Ga7P6Sb (R3m), neutral Ga vacancy (site 4 of 7), 42-atom cell, from the pure elements
functional: MACE-MPA-0 (machine-learned potential)
E_f: 2.96 eV

Ba2Pt2Au2BiAsSb2 (Pm)
functional: WC
DOS within ~0.4 eV of EF: 0.344 states/eV per atom

Ti4NbGe3 (101) (I4/mcm), 11.3 Å film
functional: GGA-PBEsol
DOS within ~0.2 eV of EF: 0.995 states/eV per atom

InPbClI2 (Cmcm), two-dimensional crystal, 2 layers
functional: N12-SX
theoretical E_gap: 3.00 eV

Rb2YScS4 (P-3m1), (11-20) surface, 9.8 Å film
functional: GGA-PBEsol
ionization potential (IP): 4.22 eV

Ca2Pd3Sb (P6_3/mmc), Sn_Sb defect, 1 in 6
functional: HSE
remark: doubtful: it includes the strain energy of another functional's geometry
substitution energy: 0.38 eV

In2BiSb3 (P-6m2)
functional: r²SCAN
mean atomic volume: 28.8 Å³ per atom

KCdFBr2 (P2_1/m)
functional: SevenNet-0+D3(BJ) (machine-learned potential)
bulk modulus B0: 15 GPa

MnFe5PtPd (Amm2)
functional: GGA-PBEsol
unit cell dimension a: 3.097 Å
b-axis lattice constant: 8.124 Å
lattice parameter c: 8.031 Å

PdAu4Ag4 (001) (I4/mmm), 8.0 Å film
functional: r²SCAN
remark: doubtful: the k-mesh, or the interpolation on it, may be too coarse
DOS within ~0.2 eV of EF: 0.295 states/eV per atom

Pb4CdS5 (001) (I4/m), 11.7 Å film
functional: r2SCAN+rVV10
ionization potential (IP): 4.66 eV

NbNiAs, (100) slab, about 9 Å thick
functional: r²SCAN
theoretical E_gap: 0.00 eV